Calculated properties

## H2 Li1 P1 Se2 [C2/m]
r2SCAN+D4 results
shear modulus: 7 GPa
Young's modulus: 18 GPa

## calcium magnesium germanide (Ca2MgGe2) [C2/m]
r2SCAN meta-GGA results
shear modulus: 37 GPa
Young's modulus: 90 GPa

## matlockite-type BaIF
r2SCAN meta-GGA results
shear modulus: 16 GPa
Young's modulus: 40 GPa

## CaAlO(BO3) [Ccc2]
r2SCAN meta-GGA results
shear modulus: 30 GPa
Young's modulus: 81 GPa

## 2H-MoTe2
r2SCAN+rVV10 results
shear modulus: 30 GPa
Young's modulus: 71 GPa

## Ge1 In1 Te3 [R-3]
r2SCAN+rVV10 results
shear modulus: 15 GPa
Young's modulus: 38 GPa

## cinnabar (HgS) [P3221]
r2SCAN+rVV10 results
shear modulus: 15 GPa
Young's modulus: 37 GPa

## yttrium molybdenum germanide (Y2Mo3Ge4) [Pnma]
r2SCAN meta-GGA results
shear modulus: 92 GPa
Young's modulus: 229 GPa

## potassium indium telluride (KInTe2) [I4/mcm]
r2SCAN+rVV10 results
shear modulus: 13.7 GPa
Young's modulus: 34 GPa

## AgScTe2 [P-421m]
r2SCAN+rVV10 results
shear modulus: 25 GPa
Young's modulus: 64 GPa

## double perovskite La2ZnPtO6
r2SCAN meta-GGA results
shear modulus: 55 GPa
Young's modulus: 148 GPa

## Mn6CoRu [Cmmm]
r2SCAN meta-GGA results
shear modulus: 76 GPa
Young's modulus: 187 GPa